monoclinic YScAl2N4 (#12) by MACE-MPA-0 (machine-learned potential) -> heat of formation -1.40 eV/atom